NbCrPb (P-62m) was studied in GGA-PBEsol, where its ΔHf equals 0.57 eV per atom.